DFT results

Q: What does CCSD(T)//ωB97X-D3(BJ) give for the gas-phase dissociative electron attachment e⁻ + TiMeF → TiF⁻ + CH3 (remark: not checked against measurements)?
A: The thermodynamic threshold energy at 0 K is 1.76 eV.

Q: What does B2GP-PLYP-D3(BJ)//ωB97X-D3(BJ) give for the gas-phase dissociative electron attachment e⁻ + POI2 → PI2⁻ + O (remark: not checked against measurements)?
A: The thermodynamic threshold energy at 0 K is 2.84 eV.

Q: What does ωB97M-V//r2SCAN+rVV10 give for the reaction Mg(tfac)2* + 2 H* (on O) → Mg vacancy holding 2 H + Mg(tfac)2(g) (tfac = trifluoroacetylacetonate) at a top Mg atom (originally bonded to 5 O) on (100)-oriented MgO with a clean surface (periodic surface cell, 1.41 nm² in area) (remark: not checked against measurements; a state may be metastable; crowded by its periodic images)?
A: The energy required for desorption of the etch product is 2.95 eV.

Task: estimate the rev-vdW-DF2 result for the surface reaction MoCl4* + Zn* ⟶ MoCl3* + ZnCl* on the Mo(110) slab (remark: this method missed its lab check; only an estimate, as no saddle converged; the top lies below the separated reactants or products).
Answer: activation energy relative to the separately adsorbed reactants 0.75 eV

Task: estimate the ωB97M-V/SMD//B3LYP-D4 result for the aqueous reaction HF + Si(OH)3(NHSiH3) → SiH3(NH2) + SiF(OH)3 (undissociated molecules at 1 mol/L in pure water, no explicit solvent) (remark: checked against only a few measurements; the continuum hydrates HF too weakly).
Answer: free energy of reaction ΔGr (T = 25 °C) -71.6 kJ/mol and electronic reaction energy -62.4 kJ/mol

Task: estimate the rev-vdW-DF2 result for N in place of one Al atom 1.1 Å below the Al-terminated Al3Ta(110) surface (N relaxes off the site) (remark: this method missed its lab check on pure metals; metastable, as a structure with a displaced host atom lies lower).
Answer: N-on-Al defect formation energy E_f (chemical potentials: gas-phase NH3 − 3/2 H2 for N, elemental solid for Al) 2.11 eV and solute segregation energy (zero at the corresponding site 4.0 Å deep, negative where this site is more stable) 0.42 eV

Q: What does r2SCAN+rVV10 give for the reaction O-H* + MoO2Cl2 → O-MoOCl2(OH)* at a full inhibitor layer of trimethoxy(propyl)silane (bound by Si(nPr)(OMe)3 + H* → SiC5H13O2* + CH4O; 1.6 per nm²) on amorphous Ta2O5 with 4.7 OH per nm² (1.27 nm² cell) (remark: one patch of a glass that a learned potential made; the slab has a lower form)?
A: The Bader net atomic charge of the reacting H at the saddle point is 0.63 e and the Bader net atomic charge of the reacting Mo at the saddle point is 2.60 e.

Task: estimate the ωB97X-D3(BJ) result for the gas-phase silylation reaction HfF4 + SiH4 → Hf(SiH3)F3 + HF.
Answer: ΔS‡ (298 K, 1 bar, singlet path, vs. separated reactants) -118.5 J/(mol K) and zero-point energy of the singlet transition state relative to the separated reactants -0.3 kJ/mol

Task: estimate the harmonic transition-state theory on rev-vdW-DF2 result for the reaction Rh(acac)(CO)2* → Rh(CO)2* + acac* on Rh(111) precovered with 10.2 O per nm² (1.57 nm² cell, acac: acetylacetonate) (remark: this method missed its lab check on clean surfaces' barriers; a lower path may have been missed; may be too fast, as any rise to the separated fragments isn't counted).
Answer: log₁₀ of the forward rate constant kf (s⁻¹) at 200 °C 5.8, log₁₀ of the forward rate constant kf (s⁻¹) at 300 °C 7.1 and log₁₀ of the forward rate constant kf (s⁻¹) at 400 °C 8.0

Q: What does r2SCAN+rVV10 give for TiCl4 adsorbed on fluorinated α-Al2O3(1-102), with 8.2 terminal F and 8.2 bridging F per nm² (coverage 0.82 per nm², intact) (remark: the surface is metastable, as it has a lower form; at best metastable, as a reacted form is lower in r2SCAN+rVV10; a bond of the surface opens)?
A: The min. d(Cl–Al), adsorbate Cl to surface Al is 2.17 Å, the min. d(Ti–F), adsorbate Ti to surface F is 2.05 Å and the largest Ti-Cl bond length change upon adsorption is 0.356 Å.

Task: estimate the HSE06 result for Zn_{i} in zinc-blende Si0.5Ge0.5 in F-43m, No. 216 (ordered alloy, lowest-energy configuration for each charge state) (remark: a charge isn't stable at this strain; not checked against measurements).
Answer: change in defect formation energy at +2% biaxial strain in the (001) plane for charge state +2, with the Fermi level at the VBM 156 meV

Task: estimate the r2SCAN result for an O atom (bonded to 1 In, 2 Ga and 1 Zn; 3.39 Å from the defect) at an O vacancy holding one H (charge -1; as H on metal; the missing O was bonded to 1 In, 2 Ga and 1 Zn; nearest metals Ga at 1.6 Å, In at 1.8 Å, Ga at 2.1 Å, Zn at 2.6 Å and Zn at 3.6 Å) in a-In–Ga–Zn–O with cation ratio In:Ga:Zn = 1:2:1 (remark: such values missed their lab check; a learned potential made the glass; metals trap two of the electrons, and in HSE06 such forms are almost never as stable as charge +1).
Answer: ¹⁷O quadrupolar coupling constant C_Q -1.97 MHz and asymmetry parameter η of the electric field gradient tensor 0.52

Q: What does rev-vdW-DF2//r2SCAN+rVV10 give for the etch reaction 1/2 Cu2O(s) + CH3COOH(g) → Cu(CH3COO)(g) + 0.5 H2O(g) of bulk Cu2O crystal in Pn-3m (remark: only r2SCAN+rVV10 has a lab check's verdict)?
A: The overall reaction energy per removed atom is 2.31 eV.

Task: estimate the ωB97M-V without VV10//ωB97X-D3(BJ) result for gaseous RuO3F (name: fluorotrioxoruthenium) (remark: not checked against measurements).
Answer: isotropic static electronic polarizability 7.03 Å³

Q: What does PBE0-D3(BJ) give for the gas-phase reaction TeCl(OMe) → TeCl + OMe (remark: not checked against measurements; spin-orbit coupling is treated only roughly)?
A: The bond dissociation energy at 298 K (as an enthalpy) is 203.5 kJ/mol and the entropy of reaction at 298 K and 1 bar is 143 J/(mol K).

Task: estimate the DLPNO-CCSD(T)/CBS//B3LYP-D4 plus ωB97M-V/SMD solvation result for the aqueous reaction HF + GeH2(OH)(SiH3) → GeH2F(OH) + SiH4 (undissociated molecules at 1 mol/L in pure water, no explicit solvent) (remark: checked against only a few measurements; the continuum hydrates HF too weakly).
Answer: free energy of reaction ΔGr (T = 25 °C) -58.4 kJ/mol

Task: estimate the r2SCAN+rVV10 result for the reaction C6H12BO3* + H* → C6H13BO3 at a full inhibitor layer of pinacolborane (bound by HBpin + H* → BC6H12O2* + H2; 2.8 per nm²) on amorphous SiO2 with 4.1 OH per nm² (1.45 nm² cell) (remark: this method missed its lab check on layers' densities and losses; one patch of a glass that a learned potential made; the reference surface relaxed to a lower form; the slab has a lower form).
Answer: activation barrier 1.79 eV, reaction energy ΔE, products in the adsorbed state 1.51 eV, reaction energy including product desorption 2.21 eV and by-product desorption energy 0.71 eV

Task: estimate the PBEsol result for LiMg2Ga in Fm-3m, No. 225 (relaxed using the r2SCAN functional).
Answer: ρ₀λ product (constant mean free path approximation) 19.1 ×10⁻¹⁶ Ω m²

Q: What does r2SCAN give for Ru in P63/mmc (in compression along [2-1-10], other stresses relaxed) (remark: not checked against measurements; in r2SCAN an instability sets in before the peak)?
A: The ideal compressive strength (first maximum of the true stress) is 120.8 GPa, the compressive strain (L0 − L)/L0 at the stress peak is 15.3 % and the ideal strength normalized by Young's modulus is 0.236.

Task: estimate the LAK on r2SCAN geometries result for the 96 O atoms in InGaZnO4 in the amorphous phase (sample 2, generated by quenching, no defect introduced) (remark: such values missed their lab check; a learned potential made the glass).
Answer: site-averaged absolute value of C_Q for ¹⁷O (all O sites) 3.44 MHz, site-averaged magnitude of the ¹⁷O NMR quadrupolar coupling C_Q (50 sites with 3 metal atoms in the first coordination shell) 4.36 MHz and site-averaged magnitude of the ¹⁷O NMR quadrupolar coupling C_Q (45 sites with 4 metal atoms in the first coordination shell) 2.44 MHz

Q: What does r2SCAN+rVV10//rev-vdW-DF2 give for the dissociation of CH3CH2CH2C* into CH3CH2CHC* and H* on the Si-terminated TiSi(210) surface (lattice parameters b < c < a) (remark: the same calculation in rev-vdW-DF2 missed its lab check)?
A: The forward activation barrier from the adsorbed reactant is 0.66 eV.

Q: What does r2SCAN+rVV10//rev-vdW-DF2 give for the elementary step C2H4* + * → CH2CH* + H* on NiSi2(111) with Si termination (remark: the same calculation in rev-vdW-DF2 missed its lab check)?
A: The forward activation barrier from the adsorbed reactant is 1.41 eV and the apparent activation energy relative to the gas-phase reactant is 0.10 eV.

Q: What does r2SCAN on HSE06 geometries give for interstitial Ta in β-Si3N4 in P63/m (charge +2, spin 3/2, about S6 symmetry, nucleus: N with 3 Si at 1.72 to 1.74 Å, 3.28 Å from the atom with the most spin, mean of 6 alike)?
A: The ¹⁴N quadrupole coupling constant e²qQ/h is -2.24 MHz and the integrated spin magnetization in the atom's Voronoi volume is 0.036 electrons.

Q: What does LAK on r2SCAN geometries give for an O atom (bonded to 3 Ga; 3.29 Å from the defect) at an O vacancy holding one H (charge -1; as H on metal; the missing O was bonded to 3 Ga; nearest metals Ga at 1.7 Å, Ga at 1.9 Å, Ga at 2.3 Å, Ga at 3.4 Å and Ga at 3.6 Å) in Ga2O3 in the amorphous phase (remark: such values missed their lab check; a learned potential made the glass; metals trap two of the electrons, and in HSE06 such forms are almost never as stable as charge +1)?
A: The ¹⁷O quadrupolar coupling constant C_Q is 4.60 MHz.